Simulation summary

Compound  Symmetry  Method  Calculated band gap [eV]
CsK2LiGe2Si2  #63  HSE06  1.8
gold(I) fluoride  #12  r2SCAN  0.9